First-principles data

According to HSE, K on Al's site in InAl3As4 in P-43m (an ordered alloy) has a closest potassium–arsenic distance, charge state +1 of 2.98 Å, an off-centre displacement of the K atom at charge +1 of 0.77 Å, a closest potassium–arsenic distance, charge state 0 of 2.93 Å, an off-centre displacement of the K atom at charge 0 of 0.79 Å, a closest potassium–arsenic distance, charge state -1 of 2.86 Å and an off-centre displacement of the K atom at charge -1 of 0.63 Å.